First-principles data

PBEsol gives zinc blende Al0.67Sc0.33N with Si on 6.25% of the cation sites and compensating vacancies on 2.08% of the cation sites (stress-free, one quasi-random Al28Sc16Si3N48 cell) (remark: not checked against measurements) an energy above the wurtzite phase of 96.4 meV per formula unit. LDA gives zinc blende AlN doped with 50% Lu on the cation sites (zero pressure, one Al$_{24}$Lu$_{24}$N$_{48}$ SQS) (remark: not checked against measurements) an energy above the wurtzite phase of 142.0 meV per formula unit. PBEsol predicts that layered hexagonal (held flat) AlN with Sc on 16.7% of the cation sites, with the dopants filling adjacent basal planes in turn (stress-free, Al40Sc8N48 cell) (remark: not checked against measurements) has an energy above the wurtzite phase of 109.1 meV per formula unit. r2SCAN gives zincblende Al$_{0.75}$Sc$_{0.25}$N with 12.5% Si and 4.17% charge-compensating vacancies on the cation sublattice (zero pressure, one Al$_{28}$Sc$_{12}$Si$_{6}$N$_{48}$ SQS) (remark: not checked against measurements) an energy above the wurtzite phase of 84.2 meV per formula unit. LDA gives AlN with dual cation substitution by Zn (8.33%) and Ti (8.33%) in the layered-hexagonal (h-BN-type) phase, layers held planar (zero pressure, one Al$_{40}$Zn$_{4}$Ti$_{4}$N$_{48}$ SQS) (remark: not checked against measurements) an energy above the wurtzite phase of 137.8 meV per formula unit. PBEsol predicts that rock salt ZnO with Mg on 16.7% of the cation sites (stress-free, one quasi-random Zn40Mg8O48 cell) (remark: the same calculation in r2SCAN+rVV10 missed its lab check) has an energy above the wurtzite phase of 149.3 meV per formula unit. LDA gives ZnO, layered hexagonal, buckling suppressed by constraint, Sr dopant on 16.7% of cation sites (zero pressure, one Zn$_{40}$Sr$_{8}$O$_{48}$ SQS) (remark: not checked against measurements) an energy above the wurtzite phase of 137.1 meV per formula unit. LDA predicts that Ga$_{0.75}$Sc$_{0.25}$N in the NaCl (B1) structure containing 4.17% lutetium on the metal sites (zero pressure, one Ga$_{34}$Sc$_{12}$Lu$_{2}$N$_{48}$ SQS) (remark: the same calculation in r2SCAN+rVV10 missed its lab check) has an energy above the wurtzite phase of 402.4 meV per formula unit. LDA gives rock salt Al0.75Sc0.25N with Mg on 6.25% of the cation sites and compensating vacancies on 2.08% of the N sites (stress-free, one quasi-random Al33Sc12Mg3N47 cell) (remark: the same calculation in r2SCAN+rVV10 missed its lab check) an energy above the wurtzite phase of 10.0 meV per formula unit. r2SCAN gives GaN, layered hexagonal, buckling suppressed by constraint, La dopant on 4.17% of cation sites (zero pressure, one Ga$_{46}$La$_{2}$N$_{48}$ SQS) (remark: not checked against measurements) an energy above the wurtzite phase of 473.1 meV per formula unit. HSE06 on r2SCAN+rVV10 geometries gives layered hexagonal (held flat) AlN with Zn on 2.08% of the cation sites and O on 2.08% of the anion sites (stress-free, one quasi-random Al47ZnN47O cell) (remark: not checked against measurements) an energy above the wurtzite phase of 217.9 meV per formula unit. r2SCAN gives zincblende GaN with 12.5% Ti and 4.17% charge-compensating vacancies on the cation sublattice (zero pressure, one Ga$_{40}$Ti$_{6}$N$_{48}$ SQS) (remark: not checked against measurements) an energy above the wurtzite phase of 37.7 meV per formula unit. r2SCAN predicts that rock-salt GaN co-doped with 4.17 at.% Zn and 4.17 at.% Hf (cation basis) (zero pressure, one Ga$_{44}$Zn$_{2}$Hf$_{2}$N$_{48}$ SQS) (remark: the same calculation in r2SCAN+rVV10 missed its lab check) has an energy above the wurtzite phase of 852.4 meV per formula unit. PBEsol gives zinc blende GaN doped with 4.17% Nd on the cation sites (zero pressure, one Ga$_{46}$Nd$_{2}$N$_{48}$ SQS) (remark: not checked against measurements) an energy above the wurtzite phase of 17.4 meV per formula unit. PBEsol gives Al$_{0.75}$Sc$_{0.25}$N in the NaCl (B1) structure containing 16.7% gadolinium on the metal sites (zero pressure, one Al$_{28}$Sc$_{12}$Gd$_{8}$N$_{48}$ SQS) (remark: the same calculation in r2SCAN+rVV10 missed its lab check) an energy above the wurtzite phase of 118.8 meV per formula unit. PBEsol gives rock salt Al0.75Sc0.25N with O on 12.5% of the anion sites and compensating vacancies on 4.17% of the cation sites (stress-free, one quasi-random Al34Sc12N42O6 cell) (remark: the same calculation in r2SCAN+rVV10 missed its lab check) an energy above the wurtzite phase of 60.1 meV per formula unit. r2SCAN gives layered hexagonal (held flat) AlN with Mg on 12.5% of the cation sites and Mo on 4.17% of the cation sites (stress-free, one quasi-random Al40Mg6Mo2N48 cell) (remark: not checked against measurements) an energy above the wurtzite phase of 139.2 meV per formula unit. r2SCAN+rVV10 predicts that zinc blende Al0.83Sc0.17N with Lu on 4.17% of the cation sites (stress-free, one quasi-random Al38Sc8Lu2N48 cell) (remark: not checked against measurements) has an energy above the wurtzite phase of 82.7 meV per formula unit. r2SCAN gives zinc blende Al0.67Sc0.33N with Be on 6.25% of the cation sites and compensating vacancies on 2.08% of the N sites (stress-free, one quasi-random Al29Sc16Be3N47 cell) (remark: not checked against measurements) an energy above the wurtzite phase of 112.1 meV per formula unit. PBEsol predicts that Ga$_{0.75}$Sc$_{0.25}$N in the NaCl (B1) structure containing 2.08% gadolinium on the metal sites (zero pressure, one Ga$_{35}$Sc$_{12}$GdN$_{48}$ SQS) (remark: the same calculation in r2SCAN+rVV10 missed its lab check) has an energy above the wurtzite phase of 436.5 meV per formula unit. PBEsol predicts that rock salt AlN (no applied stress or strain) (remark: the same calculation in r2SCAN+rVV10 missed its lab check) has an energy above the wurtzite phase of 208.7 meV per formula unit. HSE06 on r2SCAN+rVV10 geometries gives GaN with dual cation substitution by Zn (12.5%) and Mo (4.17%) in the layered-hexagonal (h-BN-type) phase, layers held planar (zero pressure, one Ga$_{40}$Zn$_{6}$Mo$_{2}$N$_{48}$ SQS) (remark: not checked against measurements) an energy above the wurtzite phase of 367.0 meV per formula unit. PBEsol gives zinc blende Al$_{0.67}$Sc$_{0.33}$N doped with 16.7% Gd on the cation sites (zero pressure, one Al$_{24}$Sc$_{16}$Gd$_{8}$N$_{48}$ SQS) (remark: not checked against measurements) an energy above the wurtzite phase of 139.3 meV per formula unit. HSE06 on r2SCAN+rVV10 geometries predicts that zincblende Al$_{0.67}$Sc$_{0.33}$N with 12.5% Si and 4.17% charge-compensating vacancies on the cation sublattice (zero pressure, one Al$_{24}$Sc$_{16}$Si$_{6}$N$_{48}$ SQS) (remark: not checked against measurements) has an energy above the wurtzite phase of 103.1 meV per formula unit. r2SCAN predicts that GaN, layered hexagonal, buckling suppressed by constraint, Y dopant on 41.7% of cation sites (zero pressure, one Ga$_{28}$Y$_{20}$N$_{48}$ SQS) (remark: not checked against measurements) has an energy above the wurtzite phase of 183.6 meV per formula unit. r2SCAN gives layered hexagonal (held flat) Al0.67Sc0.33N with Lu on 4.17% of the cation sites (stress-free, one quasi-random Al30Sc16Lu2N48 cell) (remark: not checked against measurements) an energy above the wurtzite phase of 87.1 meV per formula unit. LDA predicts that GaN in the NaCl (B1) structure containing 12.5% scandium on the metal sites (zero pressure, one Ga$_{42}$Sc$_{6}$N$_{48}$ SQS) (remark: the same calculation in r2SCAN+rVV10 missed its lab check) has an energy above the wurtzite phase of 643.7 meV per formula unit. LDA predicts that AlN with dual cation substitution by Be (16.7%) and Hf (16.7%) in the layered-hexagonal (h-BN-type) phase, layers held planar (zero pressure, one Al$_{32}$Be$_{8}$Hf$_{8}$N$_{48}$ SQS) (remark: not checked against measurements) has an energy above the wurtzite phase of 131.1 meV per formula unit. LDA predicts that zinc blende AlN with Hf on 4.17% of the cation sites and C on 4.17% of the anion sites (stress-free, one quasi-random Al46Hf2C2N46 cell) (remark: not checked against measurements) has an energy above the wurtzite phase of 54.6 meV per formula unit. r2SCAN predicts that zinc blende AlN with Mg on 12.5% of the cation sites and Hf on 12.5% of the cation sites (stress-free, one quasi-random Al36Mg6Hf6N48 cell) (remark: not checked against measurements) has an energy above the wurtzite phase of 51.7 meV per formula unit. r2SCAN+rVV10 predicts that zinc blende AlN with Y on 8.33% of the cation sites (stress-free, one quasi-random Al44Y4N48 cell) (remark: not checked against measurements) has an energy above the wurtzite phase of 60.9 meV per formula unit. HSE06 on r2SCAN+rVV10 geometries predicts that rock salt GaN with Sc on 50% of the cation sites (stress-free, one quasi-random Ga24Sc24N48 cell) (remark: the same calculation in r2SCAN+rVV10 missed its lab check) has an energy above the wurtzite phase of 130.5 meV per formula unit.